Simulation summary

DFT-r2SCAN predicts that a Cl_{O} center in α-quartz GeO2 (remark: this charge state isn't settled) has a Bader charge of the Cl atom in charge state +1 of -0.53 e and a Bader charge of the Cl atom in charge state -1 of -0.64 e.
DD-RSH-CAM predicts that a Ba_{Sn} center in alpha-SnO has a nearest-neighbour Ba–O distance, charge state 0 of 2.55 Å and an off-centre displacement of the Ba atom at charge 0 of 0.30 Å.
HSE06-D3(BJ)//r²SCAN+rVV10 predicts that the reaction Ga (adatom) + Ge (top layer) → Ga (top layer) + Ge (adatom) (incorporation of an adatom) on clean Ge-terminated Si(001)-(2×1) (2.36 nm² simulation cell) (remark: not checked against measurements) has an incorporation energy (negative if favourable) of 0.14 eV.
HISS gives a Mn_{Ga} center in InGaZnO4 (P2/m) (cation-ordered structure, total magnetic moment 4 μB for q = 0 and 5 μB for q = -1) (remark: such values missed their lab check) a ΔE_rel at q = 0, initial geometry q = -1 of 1.61 eV, a Huang–Rhys S of the final charge state 0 after a vertical transition at the geometry of charge state -1 of 34, an effective vibrational quantum ħΩ at charge 0 along the generalized coordinate Q between charge states 0 and -1 of 44 meV, a ΔE_rel at q = -1, initial geometry q = 0 of 1.61 eV, a Huang–Rhys S of the final charge state -1 after a vertical transition at the geometry of charge state 0 of 41 and an effective vibrational quantum ħΩ at charge -1 along the generalized coordinate Q between charge states 0 and -1 of 36 meV.
r²SCAN+rVV10 gives the reaction O-H* + MoF6 → O-MoF5* + HF on O-terminated TiN(111) with 1 ML O on the sites of the next N layer and H on 1/3 of the O atoms (0.93 nm² periodic slab model) (remark: not checked against measurements) a ΔE_r for forming the adsorbed products from the non-interacting reactants of -1.33 eV, a reaction energy between isolated reactants and isolated products of -1.18 eV and a ΔE_des (gaseous product) of 0.15 eV.
r²SCAN+rVV10 predicts that a substrate-free ZrO2 film 8 cation layers thick, cut parallel to the (011) plane of the monoclinic P21/c crystal (H2O adsorbed on both faces, 3 per 38 Å² on each) (remark: not checked against measurements) has an avg. cation Bader charge, cation layer no. 1 from surface, avg. of both faces of 2.70 e, an avg. cation Bader charge, cation layer no. 2 from surface, avg. of both faces of 2.67 e, an avg. cation Bader charge, cation layer no. 3 from surface, avg. of both faces of 2.67 e and an avg. cation Bader charge, cation layer no. 4 from surface, avg. of both faces of 2.67 e.
ωB97M-V/SMD//B3LYP-D4 gives the first intermediate along the pathway for aqueous Si–C cleavage by HF in SiCN modeled as the Si(NH2)3-CH2SiH3 cluster (3 further explicit waters, etchant at 1 mol/L, associative path; at this point: adduct) a Si-C Wiberg bond order (bond to the leaving group) of 0.75, an IAO charge on the central Si atom of 1.71 e, a charge of the departing C atom in the intrinsic atomic orbital basis of -1.11 e and a WBI of the newly formed Si–F bond of 0.46.
transition-state theory with Eckart tunneling on CCSD(T)//ωB97X-D3(BJ) predicts that SiHCl3 + CH3OH → SiHCl2OCH3 + HCl (gas-phase protonolysis) (remark: the same calculation in ωB97M-V missed its lab check on rates) has a log10 of the high-pressure-limit rate constant (cm³ molecule⁻¹ s⁻¹) at 100 °C of -22.3, a log10 of the high-pressure-limit rate constant (cm³ molecule⁻¹ s⁻¹) at 200 °C of -20.6, a log10 of the high-pressure-limit rate constant (cm³ molecule⁻¹ s⁻¹) at 300 °C of -19.5 and a log10 of the high-pressure-limit rate constant (cm³ molecule⁻¹ s⁻¹) at 400 °C of -18.7.
r²SCAN+rVV10 gives the etch step *MoOF + *F → MoOF2(g) (the Mo is an adatom, and takes F from the terrace) on Mo(110) with a terrace F coverage of 8.0 nm⁻² (in-plane supercell area: 1.12 nm2) (remark: other bonds change too) a Bader charge of the reacting F atom at the transition state of -0.72 e.
HSE06 on r²SCAN geometries gives C (Fd-3m) (in shear on (111) along [1-10], other stresses relaxed) (remark: on a coarse k-mesh that may miss the band edges) a band gap at the r2SCAN maximum stress of 0.00 eV.
PBE0-D3(BJ)//ωB97X-D3(BJ) predicts that electron-impact ion-pair formation of Si⁺ and S⁻ from gas-phase SiS (remark: not checked against measurements) has a thermochemical onset at 0 K of 12.28 eV.
HSE06-D3(BJ)//r²SCAN+rVV10 predicts that the reaction SbH3(g) → SbH2* + H* (dissociative adsorption) at the two atoms of one dimer (bare Si and bare Si) on otherwise saturated Cl/Si(001)-(2×1) surface (computational cell spanning 2.36 nm^2) (remark: not checked against measurements) has a binding energy of the reactant to the surface (negative if bound) of -1.38 eV and a reaction energy relative to the separated reactants of -2.98 eV.
DFT-r2SCAN predicts that polar orthorhombic (Pca21) Hf0.25Zr0.75O2 with Gd on 12.5% of the cation sites and compensating vacancies on 3.12% of the O sites (stress-free, one quasi-random Zr21Hf7Gd4O62 cell, single domain, axis 1 the long one and 3 along the polarization as counted from fluorite) (remark: not checked against measurements; the polar phase is strongly distorted; a more distorted form of the stress-free polar phase is lower; uncertain, as one strain is very soft; linear only in small strains; functionals disagree widely) has a d33 of -0.1 pm/V.
r²SCAN-D4//ωB97X-D3(BJ) gives Zn(NiPr2)⁺ formation from gas-phase ZnH(NiPr2) (e⁻ + ZnH(NiPr2) → Zn(NiPr2)⁺ + H + 2e⁻) (remark: not checked against measurements; a ground state's spin is unsure) a thermochemical onset at 0 K of 10.25 eV.
r²SCAN+rVV10 gives α-PbO2-type TiO2 co-doped with 2 Ga on Ti sites and 2 Cl on O sites in 8 formula units (space group P1, fully optimized lattice, most stable atomic arrangement found) (remark: not checked against measurements; the α-PbO2-type cell is partly reconstructed; the α-PbO2-type cell's phonons weren't tested) a length of the shortest cell axis of 4.796 Å, a middle value of the three lattice constants of 4.996 Å, a longest lattice parameter of 5.742 Å, a V_f.u. of 34.14 Å^3 and a maximum deviation of the atoms from their ideal crystallographic positions of 1.20 Å.
r²SCAN ΔSCF on r²SCAN+rVV10 geometries predicts that a Zr atom (bonded to 3 N and 5 C, and to O of the surface) of intact adsorbed ZrCp(NMe2)3 on 0.25 ML O(hcp)/Ru(0001)-(2×2) (adsorbed at a surface density of 0.99 × 10¹⁴ per cm²) (remark: its lab check passed, but had no case like this; its calibration, in a metal, may not carry over; less sure for a transition metal in a compound) has a Zr 3d5/2 core-level binding energy relative to E_F (calibrated against one experimental peak) of 180.63 eV.